Within PBEsol on HSE06 geometries, a Pt_Al center in alpha-Al₂O₃ (space group R-3c) (charge +2, spin 1/2, about C1 symmetry, nucleus: Pt with 6 O at 1.90 to 1.98 Å, part of the defect and with the most spin) (remark: transition-metal guests' couplings missed their lab check; much of the isotropic part may be the PAW potential's error; the orbital term is left out, and may be large) is found to have an isotropic ¹⁹⁵Pt hyperfine coupling a of -452 MHz.

Within r2SCAN on HSE06 geometries, Liᵢ-Pt_Si in Si (charge 0, spin 1/2, about C1 symmetry, nucleus: Pt with 4 Si at 2.34 to 2.36 Å and 1 Li at 2.50 Å, part of the defect and with the most spin) (remark: transition-metal guests' couplings missed their lab check; the ground state is unsure; much of the isotropic part may be the PAW potential's error; the orbital term is left out, and may be large; in a test radical the isotropic part was over 25% off the all-electron value) is found to have an isotropic ¹⁹⁵Pt hyperfine coupling a of -331 MHz.

Within DFT-HSE06, Pt on Ga's site in beta-Ga2O3 (space group C2/m) (charge 0, spin 1/2, on the Ga site with 6 O at a mean 2.00 Å, about C1 symmetry, nucleus: Pt with 6 O at 2.01 to 2.29 Å, part of the defect and with the most spin) (remark: transition-metal guests' couplings missed their lab check; much of the isotropic part may be the PAW potential's error; the orbital term is left out, and may be large) is found to have an isotropic ¹⁹⁵Pt hyperfine coupling a of 62.5 MHz.